1. Cu1 Er1 S3 Sr1 (Cmcm, no. 63), n-type conduction: hybrid DFT (HSE06) thermopower at room temperature for a doping level of 1e+18 cm⁻³ -427 μV/K, thermopower at room temperature for a doping level of 1e+19 cm⁻³ -234 μV/K, thermopower at room temperature for a doping level of 1e+20 cm⁻³ -82 μV/K
2. O6 Sr1 Te1 Zr1 (P-31c, no. 163), hole carriers: r2SCAN+SOC thermopower at room temperature for a doping level of 1e+18 cm⁻³ 721 μV/K, thermopower at room temperature for a doping level of 1e+19 cm⁻³ 523 μV/K, thermopower at room temperature for a doping level of 1e+20 cm⁻³ 326 μV/K, thermopower at room temperature for a doping level of 1e+21 cm⁻³ 144 μV/K